Simulation summary

r2SCAN ΔSCF gives a Se_N center in beta-silicon nitride (charge -3, on the N site with 3 Si at 1.73 to 1.74 Å, atom: N with 3 Si at 1.69 to 2.00 Å, 2.9 Å from the defect) (remark: such values missed their lab check) a core-level N 1s binding-energy shift (relative to the same site in the perfect crystal) of -2.57 eV, a core-level N 1s binding-energy shift (relative to the mean over N's sites in the perfect crystal) of -2.47 eV, an initial-state part of the N 1s shift (relative to the same site in the perfect crystal) of -2.19 eV and a final-state (screening) part of the N 1s shift (relative to the same site in the perfect crystal) of -0.38 eV. PBEsol ΔSCF on r2SCAN+rVV10 geometries predicts that an N atom (in C2H8N, which has no bond to the surface; bonded to 2 H and 2 C; donating 2 H bonds to O) of reacted HNMe2 (turned into C2H8N (with H from the slab, with no bond to the surface)) on SiO₂ (amorphous, 4.1 surface OH per nm²) (coverage 0.69 per nm²) (remark: not checked against measurements; one small patch, and a learned potential made the glass; the surface is metastable, as it has a lower form; other products may be lower) has a core-level N 1s binding-energy shift (relative to N bonded to H and 2 C in gaseous HNMe2) of 1.98 eV. r2SCAN ΔSCF on r2SCAN+rVV10 geometries gives an N atom (bonded to H, C and N; donating an H bond to O) of intact adsorbed 1,2,4-triazole on Ru(0001), with a quarter layer of O in hcp hollows (2×2) (coverage 0.99 per nm²) (remark: not checked against measurements) a core-level N 1s binding-energy shift (relative to N bonded to H, C and N in gaseous triazole, after adding the adsorbate-free surface's work function) of -1.60 eV, an initial-state part of the N 1s shift (relative to N bonded to H, C and N in gaseous triazole, after adding the adsorbate-free surface's work function) of 0.96 eV and a final-state (screening) part of the N 1s shift (relative to N bonded to H, C and N in gaseous triazole, after adding the adsorbate-free surface's work function) of -2.56 eV.